First-principles data

Si$_{0.5}$Ge$_{0.5}$(100):OH,H with OH at the Si and H at the Ge of each dimer, alternating sides of the row, recoil ejection of H from the surface, T = 0 K, cell area A = 1.22 nm², outward recoil ⊥ surface, H bound to 1 surface Ge, height −0.64 Å relative to the topmost atom
functional: r²SCAN molecular dynamics
remark: not checked against measurements
outward kinetic energy left to the H once it has escaped (estimated after a recoil of 3.315 eV): 0.09 eV
outward kinetic energy left to the H once it has escaped (estimated after a recoil of 4.716 eV): 1.52 eV

clean Ge(100)-p(2×2) buckled-dimer surface after addition of 0.8 HF per nm², recoil ejection of H from the surface, T = 0 K, cell area A = 1.28 nm², outward recoil ⊥ surface, H bound to 1 surface Ge, height −0.14 Å relative to the topmost atom
functional: r²SCAN molecular dynamics
remark: not checked against measurements
outward kinetic energy left to the H once it has escaped (estimated after a recoil of 3.259 eV): 0.08 eV
outward kinetic energy left to the H once it has escaped (estimated after a recoil of 4.679 eV): 1.52 eV